First-principles data

crystal; system; theory; remark; result
antiparallel bilayer of GaSe-type AlS on GaS in AbbA CbbC stacking; site order bottom to top, uppercase = anion, coherently strained layers; optB86b-vdW; not checked against measurements; "energy relative to AbbA BaaB stacking 0.85 meV per unit cell; interlayer spacing between the facing atomic planes 3.148 Å; electrostatic potential step (vacuum above minus below) 42.4 mV; interlayer shear mode of rigid layers 18.3 cm-1; interlayer breathing mode of rigid layers 34.6 cm-1"
antiparallel bilayer of GaSe-type AlSe in AbbA AccA stacking; registry given bottom first, anions in caps; rev-vdW-DF2; "not checked against measurements; sensitive to the choice of valence shells"; "energy relative to AbbA BaaB stacking 62.81 meV per unit cell; interlayer spacing between the facing atomic planes 3.858 Å"
bilayer of GaSe-type GaInS2 (S-In-Ga-S from the bottom) on GaSe-type GaInS2 (S-Ga-In-S from the bottom) in AbbA AccA stacking; registry given bottom first, anions in caps; rev-vdW-DF2; not checked against measurements; "energy relative to AbbA BaaB stacking 68.50 meV per unit cell; interlayer spacing between the facing atomic planes 3.626 Å"